crystal	space group	system	functional	remark	isotropic ¹H hyperfine coupling a [MHz]	axial ¹H hyperfine coupling b (A∥ = a + 2b) [MHz]	net spin on the atom (in its Voronoi cell) [electrons]
hafnium zirconate	Pc	hydrogen interstitial paired with an yttrium dopant on a zirconium site, polar orthorhombic phase, Hf and Zr in alternate (001) planes, charge -1, spin 1/2, about C1 symmetry, nucleus: H with 1 O at 1.01 Å, 2 Hf at 2.40 to 2.41 Å, 1 Zr at 2.50 Å and 1 Y at 2.69 Å, part of the defect, 2.5 Å from the atom with the most spin	DD-PBE0 on HSE06 geometries	this charge is never the stable one	17.9	18.9	0.207